Computed values

hybrid DFT (HSE06) predicts that trigonal KTlS (space group P3m1) has an elastic-constant Debye temperature T$_D$ of 130.0 K.

DFT (LDA) predicts that tetragonal CaMoS$_4$ (space group I4$_1$/a) has an elastic-constant Debye temperature T$_D$ of 246.1 K.

DFT (r2SCAN) gives CaSnO3 (space group Cmcm) an elastic-constant Debye temperature T$_D$ of 540.0 K.

DFT-PBEsol predicts that rhombohedral CaLa$_2$ZrO$_6$ (space group R3) has an elastic-constant Debye temperature T$_D$ of 422.2 K.

MACE-MPA-0 (machine-learned potential) gives orthorhombic Ag$_2$GeTe$_3$ (space group Cmc2$_1$) an elastic-constant Debye temperature T$_D$ of 133.0 K.

DFT-PBEsol gives rhombohedral V$_2$RhC (space group R3m) an elastic-constant Debye temperature T$_D$ of 549.2 K.

DFT-PBEsol gives orthorhombic RbKNaTiOF$_5$ (space group Imm2) an elastic-constant Debye temperature T$_D$ of 366.7 K.

DFT-PBEsol gives Li5GaO4 (space group P2/m) an elastic-constant Debye temperature T$_D$ of 702.5 K.